According to GGA-PBEsol, Ti₈Cr (I4/mmm) has a density of electronic states g(E) within roughly 0.2 eV on either side of the Fermi level of 1.830 states/eV per atom.
At the PBEsol+SOC level, LuCo (Cmcm) (remark: doubtful: the average over energy may be far from the value at the Fermi level itself, and can even change the other way) shows a density of electronic states g(E) within roughly 0.2 eV on either side of the Fermi level of 0.964 states/eV per atom.
At the DFT-LDA level, Sc₆N (P3̄1m) (keeping the Sc₆O lattice) shows a density of electronic states g(E) within roughly 0.2 eV on either side of the Fermi level of 1.656 states/eV per atom.
At the PBEsol+SOC level, NiAuPd₃Al (P6̄m2) shows a density of electronic states g(E) within roughly 0.2 eV on either side of the Fermi level of 0.524 states/eV per atom.
At the WC level, UPb2 (Cmmm) shows a density of electronic states g(E) within roughly 0.2 eV on either side of the Fermi level of 2.135 states/eV per atom, a spin polarization near the Fermi level of 67.88 % and a largest local spin magnetic moment μ_spin of 2.305 μ_B.
At the GGA-PBEsol level, HgVF₆ (R3̄) shows a density of electronic states g(E) within roughly 0.2 eV on either side of the Fermi level of 0.746 states/eV per atom, a spin polarization near the Fermi level of 99.98 % and a largest local spin magnetic moment μ_spin of 0.902 μ_B.
According to OFR2, W2Au (I4/mmm) has a density of electronic states g(E) within roughly 0.2 eV on either side of the Fermi level of 0.674 states/eV per atom and an average Fermi velocity of 5.198 10⁵ m/s.
According to GGA-PBEsol, TiMn (P4/nmm) has a density of electronic states g(E) within roughly 0.2 eV on either side of the Fermi level of 1.313 states/eV per atom and an average Fermi velocity of 2.271 10⁵ m/s.